Crystal, Space group, System, Theory, Bulk modulus [GPa]
hexagonal K3Sb (potassium antimonide), P63/mmc, -, GGA-PBEsol, 13
Nd2FeO4, I4/mmm, -, SevenNet-0 (machine-learned potential), 140
Ga3P2As, I-4m2, on the lattice of In3P2As, MACE-MPA-0 (machine-learned potential), 18
Fe2Pt3Ni3, Pmmm, -, EAM (force field), 194